We ran r2SCAN with semicore states on an O atom (bonded to 1 In, 2 Ga and 1 Zn at 1.87 to 2.42 Å) in amorphous InGaZnO4 with a low mass density of 5.24 g cm⁻³ (quenched structure 2, no defects) (remark: such values missed their lab check; a learned potential made the glass) and found that its quadrupole coupling C_Q of ¹⁷O is 3.03 MHz.